First-principles data

Within r2SCAN+U, tetragonal WTl4O5 in #79 is found to have a static dielectric constant of 36.9.